Relaxed structures from a DFT study of the reaction Cl* + H* → HCl(g) (recombinative desorption) at two bonded surface atoms (In-Cl and As-H) on otherwise clean InAs(110)

They can include metastable forms and reference structures, such as a clean host or a free molecule. Learned potentials proposed many of the starting structures, and made any amorphous part.

A slab (As30ClH13In30), relaxed in r2SCAN+rVV10 with the first 24 atoms held:
74
Lattice="12.9031 0 0 0 12.1652 0 0 0 25" pbc="T T F"
H 0 1.01 6
H 4.301 1.01 6
H 8.602 1.01 6
H 0 7.093 6
H 4.301 7.093 6
H 8.602 7.093 6
H 2.151 3.679 6.18
H 6.452 3.679 6.18
H 10.753 3.679 6.18
H 2.151 9.761 6.18
H 6.452 9.761 6.18
H 10.753 9.761 6.18
In 0 0 7.429
In 4.301 0 7.429
In 8.602 0 7.429
As 2.151 4.562 7.429
As 6.452 4.562 7.429
As 10.753 4.562 7.429
In 0 6.083 7.429
In 4.301 6.083 7.429
In 8.602 6.083 7.429
As 2.151 10.645 7.429
As 6.452 10.645 7.429
As 10.753 10.645 7.429
In 2.154 2.941 9.52
In 10.758 2.947 9.535
In 6.446 2.951 9.537
In 2.162 9.038 9.543
In 6.445 9.033 9.537
In 10.745 9.033 9.536
As 0.003 1.419 9.612
As 4.302 1.417 9.615
As 8.601 1.438 9.596
As 0.003 7.522 9.598
As 4.302 7.504 9.61
As 8.597 7.507 9.608
As 2.155 4.45 11.685
As 6.453 4.43 11.725
As 10.751 4.436 11.724
In 4.317 5.97 11.734
In 8.599 5.97 11.726
In 12.896 5.969 11.697
As 2.155 10.502 11.75
As 6.467 10.521 11.722
As 10.739 10.526 11.716
In 0.002 12.035 11.722
In 4.307 12.039 11.733
In 8.601 12.075 11.712
In 2.166 2.886 13.818
As 12.896 7.561 13.815
As 4.327 1.408 13.893
As 12.888 1.426 13.868
As 8.577 1.456 13.856
In 10.737 2.958 13.944
As 4.321 7.485 13.865
As 8.591 7.504 13.881
In 10.722 9.065 13.943
In 6.431 3.017 13.982
In 2.198 9.037 13.995
In 6.436 9.054 13.95
In 12.704 5.648 15.531
In 8.589 11.636 15.538
In 8.579 5.539 15.596
In 0.011 11.604 15.555
In 4.308 11.583 15.595
As 2.195 4.606 15.84
In 4.568 5.948 15.983
As 6.48 4.208 16.33
As 10.722 4.219 16.305
As 2.143 10.318 16.316
As 6.474 10.313 16.288
As 10.741 10.349 16.262
H 2.025 3.655 17.002
Cl 4.284 7.386 17.867
